Simulation summary

1. alpha-quartz O2Si, arsenic at the silicon position, charge 0, spin 1/2, about C2 symmetry, nucleus: Si with 4 O at 1.61 to 1.62 Å, 3.09 Å from the atom with the most spin, mean of 2 alike: PBEsol on HSE06 geometries (remark: this charge is never the stable one; the isotropic part lacks core polarization) isotropic ²⁹Si hyperfine coupling a 2.17 MHz, axial ²⁹Si hyperfine coupling b (A∥ = a + 2b) -1.52 MHz
2. bulk In2O3 (Ia-3), etch reaction 1/2 In2O3(s) + 3 HCl(g) + 2 pyridine(g) → InCl3(py)2(g) + 1.5 H2O(g) (py = pyridine): RPBE//r²SCAN+rVV10 (remark: only r2SCAN+rVV10 has a lab check's verdict) overall reaction energy per atom removed -2.57 eV
3. clean (0001) facet of α-phase Al2O3, ordered monolayer of the carboxylic acid C12H24O2 (R-COOH → RCOO* + H*, R = undecyl, H* on a surface anion), molecular coverage 2.56 nm⁻², 1 per periodic cell: rev-vdW-DF2 (remark: this kind of calculation missed its lab check; such changes were mostly too negative) change in work function on coating (the step in the vacuum level, with no band bending) -0.44 eV
4. a-In-Zn-O (cation ratio In:Zn = 1:1), O atom (bonded to 1 In and 2 Zn; 3.82 Å from the defect) at an O vacancy holding two H (charge +2; as one H on metal and a hydroxyl; the missing O was bonded to 4 In; nearest metals In at 1.9 Å, In at 2.2 Å, In at 2.3 Å, In at 2.3 Å and Zn at 3.5 Å): LAK on r²SCAN geometries (remark: such values missed their lab check; a learned potential made the glass) quadrupole coupling C_Q of ¹⁷O 2.75 MHz